Computed values

Si4CGe3 (Amm2), +3% strain applied along the [100] axis by GFN1-xTB (tight binding) => volume 20.0 Å³ per atom
ilmenite-type ZnSnO3 (R-3) by PBE+D3 (remark: doubtful: it includes the strain energy of another functional's geometry) => energy relative to the P2/c structure -140.1 meV/atom
PtMn3 (Pm-3m), lattice parameters set to PtNi3 values by MACE-MPA-0 (machine-learned potential) => bulk modulus 168 GPa
ScInGaN3 (I4mm) by GGA-PBE => lattice constant a 3.220 Å, lattice constant c 13.38 Å, density 6.501 g/cm³, mean distance to the nearest neighbour 2.134 Å
Ti3NbCo8 (P-4m2), under uniaxial strain of +2% in the [110] direction, other dimensions fixed by GGA-PBEsol => density of states within about 0.4 eV of the Fermi level 1.464 states/eV per atom, energy relative to the unstrained cell 4.939 meV/atom, uniaxial stress, positive in tension 6.988 GPa
Ti3Sn (Pm-3m), -0.75% strain applied along the [001] axis by SevenNet-l3i5 (machine-learned potential) (remark: without LO-TO splitting) => top optical phonon 188 cm⁻¹
CuPt-ordered Ga2PAs (R3m), +1% uniaxial strain along [11-20] by GGA-PBE => lowest optical phonon at the zone centre (negative if imaginary) 68.89 cm⁻¹
In2AlGaAs4 (Pm), under uniaxial strain of +1.5% in the [100] direction, other dimensions fixed by SevenNet-l3i5 (machine-learned potential) => energy relative to the unstrained cell 1.645 meV/atom, uniaxial stress, positive in tension 1.319 GPa
InGa2As3 (I-4m2), biaxially strained by +1.2% in the (001) plane by PET-OMAD-S (machine-learned potential) => volume 24.8 Å³ per atom
B2NP (R3m) by WC => volume 8.7 Å³ per atom
Sc2Ge2Te5 (P-3m1), +2.4% uniaxial strain along [11-20] by rev-vdW-DF2 => volume 28.9 Å³ per atom
Ni2Ge (P63/mmc) by GGA-PBEsol => volume 11.4 Å³ per atom
TiPtS4 (P2/m), at p = 3 GPa by PBE+D3(BJ) => lattice constant a 5.197 Å, lattice constant b 3.458 Å, lattice constant c 5.711 Å, density 6.010 g/cm³, mean distance to the nearest neighbour 2.399 Å, shortest distance from Ti to its first shell of neighbours 2.396 Å
Co3Ni4Ge4 (P3m1) by MACE-MPA-0 (machine-learned potential) => energy of formation -0.20 eV per atom
ZrPtS4 (P2/m), biaxially strained by -4.5% in the (100) plane by LDA => volume 17.8 Å³ per atom
Ca3Zn2O5 (R-3m) by MACE-MPA-0 (machine-learned potential) => lowest optical phonon at the zone centre (negative if imaginary) 68.52 cm⁻¹